Simulation summary

Within r2SCAN+rVV10, Mn3Sn [Fm-3m] (-4.5% axial strain along [001] at fixed cross-section) (remark: not the ground state; doubtful) is found to have an orbital moment of the most magnetic element of 0.008 Bohr magnetons, a total energy per atom referenced to zero strain of 9.542 meV per atom and a uniaxial stress σ (positive in tension) of -4.372 GPa. Within WC, L12 PtNi3 ((111) plane strained biaxially by +2%, remaining dimensions unchanged) is found to have an orbital moment of the most magnetic element of 0.025 Bohr magnetons. Within r²SCAN, CrFeIr2 [Pmmm] ((001) biaxial strain, ε = +1%) (remark: doubtful) is found to have an orbital moment of the most magnetic element of 0.080 Bohr magnetons, a total energy per atom referenced to zero strain of 9.779 meV per atom and a mean in-plane normal stress in the tension-positive convention of 6.349 GPa. Y6FeAs2 [P-62m] was studied in r²SCAN (remark: doubtful), where its orbital moment of the most magnetic element equals 0.061 Bohr magnetons. Fe7Al [I4/mmm] was studied in LDA, where its orbital moment of the most magnetic element equals 0.037 Bohr magnetons, its polycrystalline Poisson's ratio ν (Hill average) equals 0.297, its speed of sound (longitudinal, polycrystalline) equals 6.722 km/s, its polycrystalline transverse sound velocity equals 3.610 km/s and its θD from elastic constants equals 546.9 K. full-Heusler MnFe2Si ((001) biaxial strain, ε = +1%) was studied in PBEsol, where its orbital moment of the most magnetic element equals 0.016 Bohr magnetons, its total energy per atom referenced to zero strain equals 0.171 meV per atom and its mean in-plane normal stress in the tension-positive convention equals 1.266 GPa. MnNi2Al4 [R-3m] was studied in r²SCAN (remark: doubtful), where its orbital moment of the most magnetic element equals 0.008 Bohr magnetons. VMn2Si [P4/mmm] ((001) biaxial strain, ε = +3%) was studied in PBEsol, where its orbital moment of the most magnetic element equals 0.011 Bohr magnetons, its total energy per atom referenced to zero strain equals 26.25 meV per atom and its mean in-plane normal stress in the tension-positive convention equals 12.54 GPa. ZrCrIr6 [P4/mmm] was studied in r²SCAN (remark: doubtful), where its orbital moment of the most magnetic element equals 0.017 Bohr magnetons. Co2PtPd [Pmmm] was studied in SOGGA, where its orbital moment of the most magnetic element equals 0.076 Bohr magnetons. CrFe2Ni9 [P4/mmm] was studied in LDA, where its orbital moment of the most magnetic element equals 0.063 Bohr magnetons, its polycrystalline Poisson's ratio ν (Hill average) equals 0.295, its speed of sound (longitudinal, polycrystalline) equals 6.650 km/s, its polycrystalline transverse sound velocity equals 3.583 km/s and its θD from elastic constants equals 548.1 K. Within PBEsol, FePt2Ni [P4/mmm] is found to have an orbital moment of the most magnetic element of 0.065 Bohr magnetons. Within r²SCAN, Sc2FeCo3 [R-3m] ((0001) biaxial strain, ε = +0.8%) (remark: doubtful) is found to have an orbital moment of the most magnetic element of 0.037 Bohr magnetons, a total energy per atom referenced to zero strain of 1.220 meV per atom and a mean in-plane normal stress in the tension-positive convention of 1.915 GPa. Within LDA, Co4PdCu [P-6] is found to have an orbital moment of the most magnetic element of 0.074 Bohr magnetons, a polycrystalline Poisson's ratio ν (Hill average) of 0.331, a speed of sound (longitudinal, polycrystalline) of 5.974 km/s, a polycrystalline transverse sound velocity of 3.002 km/s and a θD from elastic constants of 451.3 K. Within LDA, MnPd2In [Fm-3m] ((001) biaxial strain, ε = +1%) is found to have an orbital moment of the most magnetic element of 0.022 Bohr magnetons, a total energy per atom referenced to zero strain of -0.259 meV per atom and a mean in-plane normal stress in the tension-positive convention of 0.011 GPa. Within PBEsol, MnCoGe [I4mm] is found to have an orbital moment of the most magnetic element of 0.013 Bohr magnetons, a polycrystalline Poisson's ratio ν (Hill average) of 0.340, a speed of sound (longitudinal, polycrystalline) of 5.208 km/s, a polycrystalline transverse sound velocity of 2.562 km/s and a θD from elastic constants of 377.9 K. NbFeAs [P-62m] was studied in LDA (remark: not the ground state), where its orbital moment of the most magnetic element equals 0.015 Bohr magnetons, its polycrystalline Poisson's ratio ν (Hill average) equals 0.324, its speed of sound (longitudinal, polycrystalline) equals 6.364 km/s, its polycrystalline transverse sound velocity equals 3.251 km/s and its θD from elastic constants equals 456.6 K. CoRh [P4/nmm] was studied in LDA, where its orbital moment of the most magnetic element equals 0.062 Bohr magnetons, its polycrystalline Poisson's ratio ν (Hill average) equals 0.268, its speed of sound (longitudinal, polycrystalline) equals 6.481 km/s, its polycrystalline transverse sound velocity equals 3.648 km/s and its θD from elastic constants equals 532.3 K. Within LDA, Fe2PdB2 [P4/mbm] is found to have an orbital moment of the most magnetic element of 0.027 Bohr magnetons, a polycrystalline Poisson's ratio ν (Hill average) of 0.367, a speed of sound (longitudinal, polycrystalline) of 6.545 km/s, a polycrystalline transverse sound velocity of 2.995 km/s and a θD from elastic constants of 482.8 K. BaCo2Ge [P63/mmc] (at 3 GPa) was studied in r²SCAN (remark: doubtful), where its orbital moment of the most magnetic element equals 0.054 Bohr magnetons. Fe3Al (triiron aluminide) [Fm-3m] (uniaxial [111] strain of -1.2%) was studied in r²SCAN (remark: doubtful), where its orbital moment of the most magnetic element equals 0.059 Bohr magnetons, its total energy per atom referenced to zero strain equals 0.880 meV per atom and its uniaxial stress σ (positive in tension) equals -2.253 GPa. Mn4N [Pm-3m] (+1.5% biaxial strain in the (110) plane) was studied in r²SCAN (remark: doubtful), where its orbital moment of the most magnetic element equals 0.002 Bohr magnetons, its total energy per atom referenced to zero strain equals 3.721 meV per atom and its mean in-plane normal stress in the tension-positive convention equals 3.181 GPa. Within LDA, TaMnPt2 [I4/mmm] is found to have an orbital moment of the most magnetic element of 0.048 Bohr magnetons. VMnIrRh [Pmmm] was studied in r²SCAN (remark: doubtful), where its orbital moment of the most magnetic element equals 0.026 Bohr magnetons, its polycrystalline Poisson's ratio ν (Hill average) equals 0.280, its speed of sound (longitudinal, polycrystalline) equals 5.358 km/s, its polycrystalline transverse sound velocity equals 2.964 km/s and its θD from elastic constants equals 412.1 K. Hf2MnFeIr2Al2 [P-4m2] was studied in rVV10, where its orbital moment of the most magnetic element equals 0.076 Bohr magnetons, its polycrystalline Poisson's ratio ν (Hill average) equals 0.308, its speed of sound (longitudinal, polycrystalline) equals 4.958 km/s, its polycrystalline transverse sound velocity equals 2.610 km/s and its θD from elastic constants equals 351.1 K. Within rVV10, VMnFeGa [F-43m] (uniaxial [111] strain of +2.4%) is found to have an orbital moment of the most magnetic element of 0.031 Bohr magnetons, a total energy per atom referenced to zero strain of 6.658 meV per atom and a uniaxial stress σ (positive in tension) of 7.095 GPa. Within PBEsol, FeCo2Ge [P4/mmm] ((001) biaxial strain, ε = -1.6%) is found to have an orbital moment of the most magnetic element of 0.066 Bohr magnetons, a total energy per atom referenced to zero strain of 2.168 meV per atom and a mean in-plane normal stress in the tension-positive convention of -1.363 GPa. Within LDA, MnRu2PtNi4 [P4/mmm] is found to have an orbital moment of the most magnetic element of 0.039 Bohr magnetons, a polycrystalline Poisson's ratio ν (Hill average) of 0.305, a speed of sound (longitudinal, polycrystalline) of 5.960 km/s, a polycrystalline transverse sound velocity of 3.158 km/s and a θD from elastic constants of 464.7 K. CrFe5Zn2 [I4/mmm] was studied in rVV10 (remark: doubtful), where its orbital moment of the most magnetic element equals -0.001 Bohr magnetons, its polycrystalline Poisson's ratio ν (Hill average) equals 0.254, its speed of sound (longitudinal, polycrystalline) equals 6.027 km/s, its polycrystalline transverse sound velocity equals 3.463 km/s and its θD from elastic constants equals 502.6 K. HfZrIr2Co2In2 [P-4m2] was studied in LDA, where its orbital moment of the most magnetic element equals 0.026 Bohr magnetons, its polycrystalline Poisson's ratio ν (Hill average) equals 0.370, its speed of sound (longitudinal, polycrystalline) equals 4.573 km/s, its polycrystalline transverse sound velocity equals 2.078 km/s and its θD from elastic constants equals 279.6 K. Fe5Al3 [Im-3m] was studied in r²SCAN (remark: doubtful), where its orbital moment of the most magnetic element equals 0.061 Bohr magnetons. Co2PtNi [P4/mmm] was studied in PBEsol, where its orbital moment of the most magnetic element equals 0.090 Bohr magnetons.